DFT results

Crystal & Space group & Case & Theory & Remark & Result \\
\hline
Eu2TeBr2 & R-3m, no. 166 & - & r2SCAN+rVV10 & - & sizes of spin moments (with spin-orbit coupling, Eu) 6.85 μB; net spin moment (with spin-orbit coupling) 13.96 μB per formula unit \\
orthorhombic-I ZrO2 & Pbca & Hf on Zr's site & r2SCAN with HSE06 band edges & further charges may be stable; Its formation energy is below zero at every Fermi level, so either the crystal takes up this defect in bulk, or a competing phase that would limit it isn't listed & transition level above valence band (+2/0) 0.67 eV; transition level below conduction band (+2/0) 4.71 eV \\
YSnF7 & P21/c, no. 14 & Sn_{Y} & r2SCAN with HSE06 band edges & - & emission width at 300 K (hole capture at charge 0) 0.83 eV \\
Ca2Ir2Si & C2/c & (001) surface, ending in Si over Ca and, on the other side, ending in Ca over Ir & DFT (r2SCAN) & - & mean surface energy 1.45 J/m²; mean tensile surface stress averaged over directions 1.9 N/m \\
AsSe2 & C2, no. 5 & V_{As}, Wyckoff position 4c at (0.18, 0.91, 0.06) & r2SCAN+rVV10 with HSE06 band edges & From another starting structure this defect rearranged the whole cell, so a lower form exists, its energies are upper limits, and its levels may be wrong & transition level above valence band (+1/-1) 0.69 eV; transition level below conduction band (+1/-1) 1.08 eV \\
TiSbTe4 & C2/m, no. 12 & - & r2SCAN+rVV10 & - & layer strain when freed -1.6 %; layer spacing in the crystal 6.32 Å; shortest contact between layers 3.61 Å \\
BaCu2GeS4 & P3121, no. 152 & La_{Ba} & hybrid DFT (HSE06) & - & transition level above valence band (+1/-1) 2.08 eV; transition level below conduction band (+1/-1) 0.31 eV \\
Mg2OSe & Pmmn, no. 59 & (010) surface, outermost layer Mg2OSe, subsurface Mg2OSe & DFT (r2SCAN) & - & outer atoms move out from slab middle (Se) 0.11 Å; outer atoms move out from slab middle (O) -0.03 Å \\
zinc triflimide & P21/c, no. 14 & (100) surface, outermost layer F, subsurface F, from the bulk band edges & r2SCAN+rVV10 & - & electron affinity 2.10 eV \\
Sc3In3ZrSe8 & R-3m, no. 166 & V_{In} & hybrid DFT (HSE06) & - & transition level above valence band (0/-1) 0.00 eV; transition level below conduction band (0/-1) 0.29 eV \\
ZnTe & F-43m & N on Te's site next to N on Te's site & hybrid DFT (HSE06) & shallow levels aren't counted & lowest stable charge -2 e \\
yttrium orthoscandate & Pnma, no. 62 & Zr_{Sc} & DD-RSH-CAM & - & transition level above valence band (+1/0) 6.33 eV; transition level below conduction band (+1/0) 1.40 eV; transition level above valence band (0/-2) 6.38 eV; transition level below conduction band (0/-2) 1.35 eV; transition level above valence band (-2/-3) 7.37 eV; transition level below conduction band (-2/-3) 0.36 eV \\